Computed values

1. Ba<sub>2</sub>SnTiO<sub>6</sub> (Fm-3m): rigid-ion Morse (force field) (remark: doubtful) total-energy difference E − E_Pmm2 -6.86 meV atom⁻¹
2. Pb<sub>2</sub>ZrTiO<sub>6</sub> (R3m): PBEsol total-energy difference E − E_Pmm2 -3.23 meV atom⁻¹
3. Pb2SnTiO6 (Pm): WC (remark: doubtful: it includes the strain energy of another functional's geometry) total-energy difference E − E_Pmm2 -2.66 meV atom⁻¹
4. TiMo (R-3m): LDA (remark: doubtful: it includes the strain energy of another functional's geometry) total-energy difference E − E_Pmm2 258.5 meV atom⁻¹
5. Pb<sub>2</sub>SSe (P4/mmm): PBE total-energy difference E − E_Pmm2 0.79 meV atom⁻¹
6. MgZnO2 (P3m1): r2SCAN+D3(BJ) (remark: doubtful: it includes the strain energy of another functional's geometry) total-energy difference E − E_Pmm2 -20.89 meV atom⁻¹
7. zinc-blende SiGe (F-43m): WC (remark: doubtful: it includes the strain energy of another functional's geometry) total-energy difference E − E_Pmm2 9.41 meV atom⁻¹
8. Ta2O5 (I4/mmm): LAK (remark: doubtful: it includes the strain energy of another functional's geometry) total-energy difference E − E_Pmm2 125.3 meV atom⁻¹
9. SiSn (Fm-3m): PBE (remark: doubtful: it includes the strain energy of another functional's geometry) total-energy difference E − E_Pmm2 185.2 meV atom⁻¹
10. Sr<sub>2</sub>ZrSnO<sub>6</sub> (P4mm): rigid-ion Morse (force field) total-energy difference E − E_Pmm2 0.00 meV atom⁻¹
11. TiHf (R-3m): PBE (remark: doubtful: it includes the strain energy of another functional's geometry) total-energy difference E − E_Pmm2 104.9 meV atom⁻¹
12. Sn<sub>2</sub>SSe (P4/mmm): PBEsol total-energy difference E − E_Pmm2 1.06 meV atom⁻¹
13. Pb<sub>4</sub>SSe<sub>3</sub> (P4/mmm): rev-vdW-DF2 total-energy difference E − E_Pmm2 0.06 meV atom⁻¹
14. FeCo<sub>3</sub> (Pm-3m): LDA (remark: doubtful: it includes the strain energy of another functional's geometry) total-energy difference E − E_Pmm2 -15.94 meV atom⁻¹
15. Au<sub>3</sub>Sb (P-6m2): optB88-vdW (remark: doubtful: it includes the strain energy of another functional's geometry) total-energy difference E − E_Pmm2 68.03 meV atom⁻¹
16. MoRe<sub>3</sub> (P6<sub>3</sub>/mmc): revPBE (remark: doubtful: it includes the strain energy of another functional's geometry) total-energy difference E − E_Pmm2 -2.24 meV atom⁻¹
17. K2TaNbS6 (P4/mmm): revTPSS (remark: doubtful: it includes the strain energy of another functional's geometry) total-energy difference E − E_Pmm2 -0.45 meV atom⁻¹
18. Sr<sub>2</sub>ZrTiO<sub>6</sub> (P4mm): PBE total-energy difference E − E_Pmm2 5.75 meV atom⁻¹
19. BaSrZr<sub>2</sub>O<sub>6</sub> (P4/mmm): PBEsol (remark: doubtful: it includes the strain energy of another functional's geometry) total-energy difference E − E_Pmm2 0.55 meV atom⁻¹
20. Ba<sub>2</sub>ZrTiO<sub>6</sub> (Fm-3m): PBE (remark: doubtful: it includes the strain energy of another functional's geometry) total-energy difference E − E_Pmm2 -3.85 meV atom⁻¹